{"compound": "La₂PdGa", "space_group": "#11", "system": "non-spin-polarized", "method": "DFT (r2SCAN)", "B0 [GPa]": 61}
{"compound": "MnTiO3", "space_group": "Pnma", "expt.": "bulk modulus 227 GPa (perovskite, GdFeO3 type (MnTiO3 III), isothermal, compressibility)", "method": "DFT (r2SCAN)", "B0 [GPa]": 206}
{"compound": "Pt₃In₂", "space_group": "#194", "method": "DFT (r2SCAN)", "B0 [GPa]": 145}
{"compound": "AgGaGeTe4", "space_group": "I-4", "method": "r²SCAN+rVV10", "B0 [GPa]": 34}